Computed values

r²SCAN+rVV10 run on BiTlCs2Cl6 in P21/c finished: bulk elastic modulus = 18 GPa
DFT-r2SCAN run on C15 Ir2Lu finished: bulk elastic modulus = 226 GPa
DFT-r2SCAN run on RuTcCrSc in F-43m finished: bulk elastic modulus = 181 GPa
DFT-r2SCAN run on InZn4Pt6Na in P4/mmm finished: bulk elastic modulus = 166 GPa
DFT-r2SCAN run on NiSrGe in Pnma finished: bulk elastic modulus = 52 GPa
r²SCAN+rVV10 run on ThCu2Ba2Se5 in C2/m finished: bulk elastic modulus = 50 GPa
r²SCAN+U run on trirutile WCr2O6 finished: bulk elastic modulus = 233 GPa
DFT-PBE run on ScPt in Cmcm finished: bulk elastic modulus = 119 GPa
r²SCAN+rVV10 run on GaAgTl2F6 in R-3 finished: bulk elastic modulus = 60 GPa
DFT-r2SCAN run on AuCsO2 in Cmcm finished: bulk elastic modulus = 30 GPa
DFT-r2SCAN run on Mo3V2TiB4 in Amm2 finished: bulk elastic modulus = 285 GPa
r²SCAN+rVV10 run on Rb4Cu4Br11 in P4/mmm finished: bulk elastic modulus = 32 GPa
DFT-r2SCAN run on Be2CaSi2 in I4/mmm, no spin finished: bulk elastic modulus = 83 GPa
r²SCAN+rVV10 run on Pb2Rb2S3 in C2/c finished: bulk elastic modulus = 13 GPa
r²SCAN+rVV10 run on TlAuS2 in P3121 finished: bulk elastic modulus = 31 GPa
DFT-r2SCAN run on Mo2NiC2 in I4/mmm finished: bulk elastic modulus = 269 GPa
DFT-r2SCAN run on Be2CaAs2 in P-3m1 finished: bulk elastic modulus = 75 GPa
r²SCAN+rVV10 run on PbGeTe2 in Cm finished: bulk elastic modulus = 34 GPa
DFT-r2SCAN run on NaRh4As3 in P4/mmm, no spin finished: bulk elastic modulus = 121 GPa
DFT-r2SCAN run on Th2H2Se in P-3m1 finished: bulk elastic modulus = 98 GPa
DFT-r2SCAN run on Sn2Ag2Ba in I4/mmm finished: bulk elastic modulus = 54 GPa
DFT-r2SCAN run on SnLu3N in Pm-3m finished: bulk elastic modulus = 106 GPa
DFT-r2SCAN run on CoMg2Y3Si3 in Amm2 finished: bulk elastic modulus = 83 GPa
DFT-r2SCAN run on WMo2B2 in Cmmm finished: bulk elastic modulus = 326 GPa